Computed values

Crystal, Case, Functional, Remark, Lattice thermal conductivity κ_L at room temperature in the mass-only approximation for defect scattering [W/m-K], Lattice thermal conductivity at room temperature with defect scattering from force-constant changes only [W/m-K]
4H-carborundum, "Ni substitutional on C (Ni(C)), 4H polytype, quasi-cubic (k) C site, neutral, 1e20 defects/cm³, averaged over directions", PBEsol (partly with r2SCAN force constants) + T-matrix and Boltzmann transport, "the same calculation in r2SCAN missed its lab check; from a small supercell, whose images affect the defect strongly", 221, 120